Simulation summary

formula  space group  system  method  remark  result
an O vacancy near the interface of monoclinic HfO2(001) on amorphous SiO2  -  2.2 Å into the amorphous SiO2 from interface 1, total charge 0, reaction: Si-Si + H2 → Si-H + H-Si  HSE  one path at one site in one model; an end point may not be fully relaxed; may include a change elsewhere in the stack; the path dips below its end; not checked against measurements  reaction energy -0.53 eV
a-HfO$_{2}$ slab with 6.7 surface OH per nm²  -  reaction [C4H9O3P]H* + HfI4 → [C4H9O3P]HfI3* + HI at a full inhibitor layer of butylphosphonic acid (bound by BuPO3H2 + OH* → PC4H10O3* + H2O; 3.3 per nm²), less one molecule per cell,, 1.19 nm² periodic slab, gas held at 10 Pa  transition-state theory on HSE06-D3(BJ)//r²SCAN+rVV10  not checked against measurements; one patch of a glass that a learned potential made; with estimated vibrations  log10 of net reaction events per site per second at 150 °C, disregarding competing reactions 0.6; log10 of net reaction events per site per second at 250 °C, disregarding competing reactions 2.9; log10 of net reaction events per site per second at 350 °C, disregarding competing reactions 3.8
Ga-substituted rutile TiO$_{2}$ (8-f.u. supercell, 2 Ga_Ti, 1 oxygen vacancy)  -  most stable configuration found, (101)-oriented film pseudomorphic on RuO$_{2}$, P1 symmetry, axes of the ideal rutile cell  GGA-PBEsol  not checked against measurements; for one orientation of the dopants; undoped rutile TiO2 comes out much too soft; includes local shifts around the defects  polar displacement parallel to a averaged over titanium sites 0.043 Å; average polar shift of Ti in the b direction 0.065 Å; average polar shift of Ti in the c direction 0.069 Å; ionic polarisation (point-charge model, formal valences) 11.5 μC/cm2
amorphous indium gallium zinc oxide with an atomic ratio of In:Ga:Zn = 1:1:4  -  Zn atom (bonded to 4 O; 3.21 Å from the defect) at an O vacancy holding two H (charge +2; as one H on metal and a hydroxyl; the missing O was bonded to 1 In and 3 Zn; nearest metals Zn at 1.9 Å, Zn at 2.0 Å, Zn at 2.4 Å, In at 2.6 Å and Ga at 3.1 Å)  HSE06 on r²SCAN geometries  such values missed their lab check; a learned potential made the glass; the sign means little, as η is near 1  C_Q (e²qQ/h) of ⁶⁷Zn -22.4 MHz
tungstenite (tungsten disulfide)  P6$_{3}$/mmc  H interstitial, 2H polytype, at the measured lattice, charge 0, Cs symmetry, local vibrational mode: the highest of 4, mainly a stretch of S-H  r²SCAN  -  KE(defect H)/KE(mode) 0.98; modal KE fraction (S neighbour, 1.43 Å from defect H) 0.02; angle of the mode eigenvector to the crystallographic c axis at the defect's hydrogen atom 45 degrees
the aqueous equilibrium [Ga(H2O)6]³⁺ + C4H2O4²⁻ ⇌ [Ga(C4H2O4)(H2O)4]⁺ + 2 H2O  -  ligand, in any protonation state: maleate  ωB97M-V/C-PCM//B3LYP-D4 with no outer waters  the same calculation in ωB97M-V/SMD missed its lab check  log10 of the stability constant at 25 °C 35.2
the reaction CF4* → CF3* + F* on Rh(211)  -  -  r²SCAN+rVV10//rev-vdW-DF2  not checked against measurements; the slab's lower magnetic state isn't used  reaction energy at infinite separation of the adsorbed species -0.95 eV
amorphous indium gallium zinc oxide (In:Ga:Zn = 1:3:2 in atomic ratio) with interstitial oxygen  -  at a site where it rests at charge 0 as a peroxide ion, with O bonded to Zn at 2.06 Å, In at 2.16 Å, Zn at 2.17 Å, and O bonded to Zn at 1.94 Å, Zn at 1.99 Å  HSE  a learned potential made the glass; not checked against measurements, and a related check on crystals missed; a single hole may be bound too weakly; one site in one model  (0/-) level's depth below the conduction band minimum 1.09 eV; (-/2-) level's depth below the conduction band minimum 1.47 eV; acceptor ionization energy (0/-) 1.68 eV; (-/2-) level relative to the valence band maximum 1.30 eV
amorphous SiO2 with 4.1 OH per nm², carrying the product of Ru(chd)(CO)3 → Ru(chd)(CO)2* + CO  -  reaction Ru(chd)(CO)2* + H2 → Ru(chd)(CO)(H2)* + CO (with the co-reactant's H-H bond parted), 1.45 nm² periodic slab model  HSE06-D3(BJ)//r²SCAN+rVV10  not checked against measurements; a higher saddle may lie on the way; one patch of a glass that a learned potential made; the precursor's own reaction is doubtful; the slab has a lower form  transition-state energy relative to the adsorbed state 1.37 eV; apparent barrier (transition state vs. separated reactants) 1.34 eV; largest barrier from a minimum on the path itself 1.70 eV
vacuum-separated Hf$_{0.5}$Zr$_{0.5}$O$_{2}$ (101) slab containing 8 cation planes and constructed from the non-centrosymmetric orthorhombic structure (space group Pca2_1)  -  polar axis: c, ordering: alternate Hf/Zr planes, surface substitution: O → 2 F, count on each face: 2 per 37 Å² cell  r²SCAN+rVV10  not checked against measurements; it may have no barrier to the lower form; only metastable  cation layer 1–2 spacing change vs. bulk (layer 1 at the positive polar face) -17.3 %; cation layer 2–3 spacing change vs. bulk (layer 1 at the positive polar face) 12.9 %; cation layer 3–4 spacing change vs. bulk (layer 1 at the positive polar face) -3.7 %; cation layer 4–5 spacing change vs. bulk (layer 1 at the positive polar face) 2.6 %; cation layer 5–6 spacing change vs. bulk (layer 1 at the positive polar face) -0.6 %; cation layer 6–7 spacing change vs. bulk (layer 1 at the positive polar face) 3.3 %
an extra Zn atom in amorphous SiO2 with one OH group to six Si  -  charge +2, mean over cells' lowest sites  r²SCAN  this method missed its lab check; the glass is a bond-switching model  shortest Zn–X distance (X = any atom) 2.02 Å
SiH$_{3}$SiH$_{2}$* → SiH$_{3}$* + SiH$_{2}$* on the Sc/Si-terminated ScSi(010) surface (lattice parameters c < a < b)  -  -  harmonic transition-state theory on optB88-vdW//rev-vdW-DF2  the same calculation in rev-vdW-DF2 missed its lab check on barriers; the program warned about an electronic state  log10 of the reverse rate constant in s⁻¹ at 300 °C, per site at unit coverages 5.0